KBa2Br5 (space group I4/mcm) | r2SCAN+rVV10 | volumetric mass density 4.33 g/cm³ | cohesive energy E_c 3.96 eV atom⁻¹
AcNiAl2 (space group Cmcm) | r2SCAN | volumetric mass density 6.64 g/cm³ | formation energy with respect to competing phases -9 meV atom⁻¹ | cohesive energy E_c 4.38 eV atom⁻¹ | DOS at E_F 0.47 per eV per atom
LiSr3LaFeO8 (space group Amm2) | r2SCAN+U | volumetric mass density 5.37 g/cm³ | formation energy with respect to competing phases 31 meV atom⁻¹ | DOS at E_F 0.14 per eV per atom
O4TiV (space group P21) | r2SCAN+U | volumetric mass density 4.76 g/cm³ | formation energy with respect to competing phases 70 meV atom⁻¹
Mn2O5P (space group C2/c) | r2SCAN+rVV10 | volumetric mass density 4.05 g/cm³ | cohesive energy E_c 5.38 eV atom⁻¹
AgLiSe (space group C2/m) | r2SCAN | volumetric mass density 5.43 g/cm³ | cohesive energy E_c 3.09 eV atom⁻¹
La3O10Re2 (space group C2/m) | PBE | volumetric mass density 7.70 g/cm³ | formation energy with respect to competing phases -8 meV atom⁻¹ | cohesive energy E_c 6.59 eV atom⁻¹
KMn3O6 (space group Cmcm) | PBE | volumetric mass density 3.42 g/cm³ | cohesive energy E_c 4.88 eV atom⁻¹